First-principles data

monoclinic IrNi4Co4 (C2/m) by r2SCAN + spin-orbit coupling => magnetic anisotropy constant 0.059 MJ/m³, magnetic anisotropy energy 0.0046 meV per magnetic atom
tetragonal Pd15Fe4Mn (P4/mmm) by r2SCAN + spin-orbit coupling => magnetic anisotropy constant 0.029 MJ/m³, magnetic anisotropy energy 0.010 meV per magnetic atom
orthorhombic FeMoB (Cmcm) by r2SCAN + spin-orbit coupling => magnetic anisotropy constant 0.57 MJ/m³, magnetic anisotropy energy 0.12 meV per magnetic atom
monoclinic RuCrCa2O6 (C2/m) by r2SCAN + spin-orbit coupling => magnetic anisotropy constant 0.26 MJ/m³, magnetic anisotropy energy 0.089 meV per magnetic atom
rhombohedral Al5Cr (R-3c) by r2SCAN + spin-orbit coupling => magnetic anisotropy constant -0.013 MJ/m³, magnetic anisotropy energy -0.0074 meV per magnetic atom
tetragonal ZnNi9Cr2 (P4/mmm) by r2SCAN + spin-orbit coupling => magnetic anisotropy constant 0.55 MJ/m³, magnetic anisotropy energy 0.15 meV per magnetic atom, magnetic anisotropy field 5.9 T, magnetic hardness parameter 3.52, bound on the energy product 11 kJ/m³
hexagonal PdCrP (P-62m) by r2SCAN + spin-orbit coupling => magnetic anisotropy constant 0.098 MJ/m³, magnetic anisotropy energy 0.026 meV per magnetic atom, magnetic anisotropy field 0.28 T, magnetic hardness parameter 0.40, bound on the energy product 132 kJ/m³
tetragonal Ga2Rh4FeY (P4/mmm) by r2SCAN + spin-orbit coupling => magnetic anisotropy constant -0.54 MJ/m³, magnetic anisotropy energy -0.40 meV per magnetic atom
monoclinic SnGa2Mn2 (C2/m) by r2SCAN + spin-orbit coupling => magnetic anisotropy constant 0.26 MJ/m³, magnetic anisotropy energy 0.073 meV per magnetic atom
orthorhombic InMnF5 (Immm) by r2SCAN + spin-orbit coupling => magnetic anisotropy constant 0.021 MJ/m³, magnetic anisotropy energy 0.014 meV per magnetic atom
MoCoIr2 (Cmcm) by r2SCAN + spin-orbit coupling => magnetic anisotropy constant 1.22 MJ/m³, magnetic anisotropy energy 0.41 meV per magnetic atom
tetragonal RuCs2Br2Cl4 (I4/mmm) by r2SCAN + spin-orbit coupling => magnetic anisotropy constant 0.77 MJ/m³, magnetic anisotropy energy 1.3 meV per magnetic atom
Sc6MnGa2 (P-62m) by r2SCAN + spin-orbit coupling => magnetic anisotropy constant 0.021 MJ/m³, magnetic anisotropy energy 0.025 meV per magnetic atom
rhombohedral Co10FeMn4Si5 (R-3m) by r2SCAN + spin-orbit coupling => magnetic anisotropy constant -0.0009 MJ/m³, magnetic anisotropy energy -0.0001 meV per magnetic atom
tetragonal Fe2VNb (P4/mmm) by r2SCAN + spin-orbit coupling => magnetic anisotropy constant -0.041 MJ/m³, magnetic anisotropy energy -0.0047 meV per magnetic atom
orthorhombic Cr2VSi (Ama2) by r2SCAN + spin-orbit coupling => magnetic anisotropy constant 0.0045 MJ/m³, magnetic anisotropy energy 0.0013 meV per magnetic atom